Computed values

Task: estimate the r2SCAN+U result for PuCrAgO6 (space group P-31c, No. 163).
Answer: Ag spin moment magnitude (with SOC) 0.30 μB, Cr spin moment magnitude (with SOC) 2.03 μB, Pu spin moment magnitude (with SOC) 1.52 μB, O spin moment magnitude (with SOC) 0.17 μB and net spin moment μS from a spin-orbit calculation 2.95 μB per formula unit

Task: estimate the r2SCAN+U result for PuKO2 (space group R-3m, No. 166).
Answer: Pu spin moment magnitude (with SOC) 4.24 μB

Task: estimate the r2SCAN result for IrCuCa2O6 (space group P-1, No. 2).
Answer: Cu spin moment magnitude (with SOC) 0.55 μB and Ir spin moment magnitude (with SOC) 0.98 μB

Task: estimate the r2SCAN result for PaCe2O6 (space group P-3m1, No. 164).
Answer: Ce spin moment magnitude (with SOC) 0.48 μB and net spin moment μS from a spin-orbit calculation 0.97 μB per formula unit

Task: estimate the r2SCAN result for Ga4Pt2YGd (space group Amm2, No. 38).
Answer: Gd spin moment magnitude (with SOC) 7.05 μB

Q: What does r2SCAN give for Ir5CrSc2B2 (space group P4/mbm, No. 127)?
A: The Cr spin moment magnitude (with SOC) is 2.74 μB.

Q: What does r2SCAN+U+rVV10 give for Tl2CuHgCl6 (space group C2/m)?
A: The Cu spin moment magnitude (with SOC) is 0.56 μB.

Task: estimate the r2SCAN+U result for VCu2BiO6 (space group P-1, No. 2).
Answer: Cu spin moment magnitude (with SOC) 0.69 μB